How well do first-principles methods describe Ag2In2SiS6 (Cc)?

### Density
| source | value | notes |
|---|---|---|
| r2SCAN meta-GGA | 4.34 g/cm³ | calculated |
| r2SCAN+rVV10 | 4.46 g/cm³ | calculated |
| lab | 4.443 g/cm³ | monoclinic, X-ray density |

### Band gap
| source | value | notes |
|---|---|---|
| GW (G₀W₀@r2SCAN) | 2.33 eV | calculated |
| r2SCAN+rVV10 | 1.38 eV | calculated |
| r2SCAN meta-GGA | 1.45 eV | calculated |
| HSE06 hybrid DFT | 2.09 eV | calculated |
| an optimally tuned hybrid with spin-orbit coupling | 2.49 eV | calculated |
| DD-r2SCANH with spin-orbit coupling | 2.54 eV | calculated |
| lab | 2.06 eV | optical gap, single crystal, 200 K |
| lab | 2.41 eV | monoclinic |